According to rev-vdW-DF2//r2SCAN+rVV10, initially bare Rh(100), after adsorbing 7.0 N per nm² (1.15 nm² cell) (remark: r2SCAN+rVV10 missed its lab check on level shifts; r2SCAN+rVV10's magnetism here may be an artefact) has a Φ of 5.59 eV and a ΔΦ relative to the unmodified surface of 0.21 eV.
According to r2SCAN meta-GGA, an isolated [100] nanowire with a diameter of 0.96 nm, made of purple plague (AuAl2) (Fm-3m, no. 225) (24 atoms per repeat, as Al16Au8) (remark: this method missed its lab check on elements' work functions) has a work function Φ of 4.49 eV.
According to RPBE//r2SCAN+rVV10, initially unpassivated ruthenium (10-10) surface with fluorine adsorbed to an areal density of 2.2 atoms/nm² (0.92 nm² cell) (remark: not fully relaxed; r2SCAN+rVV10 missed its lab check on level shifts; r2SCAN+rVV10's magnetism here may be an artefact) has a Φ of 5.18 eV and a ΔΦ relative to the unmodified surface of 0.61 eV.
At the RPBE on rescaled r2SCAN geometries level, a free-standing 1.15 nm diameter [2-1-10] nanowire of Ni2Al3 (P-3m1) (31 atoms per repeat, as Al19Ni12) (remark: this method missed its lab check on elements' work functions) shows a work function Φ of 4.12 eV.
According to rev-vdW-DF2, an adlayer of C2H4 on Ir(100) (1.19 nm² cell) has a work function Φ at 5.9 nm⁻² of 4.43 eV, a layer-averaged Bader charge of the adsorbates at a surface density of 5.9 nm⁻² of -0.19 e, a work function Φ at 6.7 nm⁻² of 4.43 eV and a layer-averaged Bader charge of the adsorbates at a surface density of 6.7 nm⁻² of -0.20 e.
According to r2SCAN meta-GGA, an unsupported 3.89-nm-thick nanosheet with (010) faces, made of hafnium disilicide (HfSi2) (Cmcm, no. 63) (26 atomic layers, both faces Si-terminated and cut 2.10 Å above the next Hf layer) (remark: this method missed its lab check on elements' work functions) has a work function Φ of 5.34 eV.
According to RPBE on rescaled r2SCAN geometries, an unsupported 1.1-nm-thick nanosheet with (100) faces, made of copper dialuminide (CuAl2) (I4/mcm, no. 140) (11 atomic layers, both faces Al-terminated and cut 1.09 Å above the next Al layer, with 3.5 F atoms/nm² adsorbed in an ordered layer on the top face) (remark: this method missed its lab check on elements' work functions; partly reconstructed from the ideal cut) has an average work function of the top and bottom surfaces of 4.81 eV.
At the RPBE//r2SCAN+rVV10 level, initially unpassivated cobalt (0001) surface with hydrogen adsorbed to an areal density of 28.5 atoms/nm² (0.63 nm² cell) (remark: a lower structure may exist; its electronic state is in doubt; r2SCAN+rVV10 missed its lab check on level shifts) shows a Φ of 4.74 eV and a ΔΦ relative to the unmodified surface of -0.09 eV.
According to r2SCAN+rVV10, initially bare Cu(111), after adsorbing 18.2 Br per nm² (0.66 nm² cell) (remark: a lower structure may exist; a rebuilt layer, which a real surface needn't reach; this method missed its lab check on level shifts) has a Φ of 5.79 eV and a ΔΦ relative to the unmodified surface of 0.84 eV.
At the r2SCAN meta-GGA level, an unsupported 1.24-nm-thick nanosheet with (010) faces, made of titanium disilicide (TiSi2) (Fddd, no. 70) (with a the shortest axis and c the longest, 18 atomic layers, both faces Si-terminated and cut 0.72 Å above the next Ti layer, with 4.9 Cl atoms/nm² adsorbed in an ordered layer on the top face) (remark: this method missed its lab check on elements' work functions) shows an average work function of the top and bottom surfaces of 4.78 eV.
At the rev-vdW-DF2//r2SCAN+rVV10 level, initially unpassivated aluminum (100) surface with nitrogen adsorbed to an areal density of 18.9 atoms/nm² (1.27 nm² cell) (remark: a rebuilt layer, which a real surface needn't reach; r2SCAN+rVV10 missed its lab check on level shifts) shows a Φ of 3.44 eV and a ΔΦ relative to the unmodified surface of -1.00 eV.